First-principles data

Al3PtTi2 (No. 166) | EAM (force field) (remark: doubtful: it relaxed to a cell whose proportions differ from the given one's by over 8%) | shear modulus (Hill average) 26.36 GPa | Young's modulus (Hill average) 72.46 GPa | elastic constant C11 132.3 GPa | elastic constant C12 80.33 GPa | elastic constant C13 79.69 GPa | elastic constant C33 123.2 GPa
NbPbRh (No. 216) | SevenNet-l3i5+D3(BJ) (machine-learned potential) | bulk modulus 137 GPa
potassium sulfhydrate (No. 11) | HSE06+BSE | refractive index at 589 nm with excitons 1.949
digallium pentatelluride (No. 87), +3.6% shear strain between [001] and [110] | DFT-PBEsol | lowest optical phonon at the zone centre (negative if imaginary) 60.11 cm⁻¹